Mg$_2$SiO$_4$ in P$\bar{4}$2$_1$m by DFT (r2SCAN) => D$_{calc}$ 2.57 g/cm³, E$_{hull}$ (compound itself excluded from the hull) 127 meV per atom, cohesive energy (E$_{coh}$) 5.73 eV per atom [observed: Mg2SiO4 (olivine, Pnma): density 3.224 g/cm³]